First-principles data

With MEAM (force field), we obtain for the (100) surface of Fe5Co3 (space group I4/mmm) (9.9 Å film) an E_surf of 2.43 J/m².

With PBEsol, we obtain for the (001) surface of NaGaAs (space group C2/m) (21.3 Å film) a calculated minimum direct band gap of 0.563 eV.